DFT results

compound	symmetry	system	method	result
SnSi4C5	No. 119	Bi dopant on a Sn site (Bi_Sn), 1 in 5	DFT-PBE	length of lattice vector a 3.193 Å; lattice parameter c 22.76 Å; average bond length at the dopant site (4 nearest neighbors) 2.205 Å; relative change in mean atomic volume 0.594 %
Ba3SrZr4O12	No. 6	-	DFT-PBE	CBM effective mass 0.59 m0
Nb2ZrSnO8	I-42m	-	MACE-MPA-0 (machine-learned potential)	cell volume per atom 11.5 Å^3/atom
GaAlO3	No. 148	-	DFT-PBE	length of lattice vector a 4.932 Å; lattice parameter c 13.41 Å; ρ 5.104 g/cm3; average nearest-neighbor distance ⟨d_NN⟩ 1.899 Å; minimum nearest-neighbour distance 1.890 Å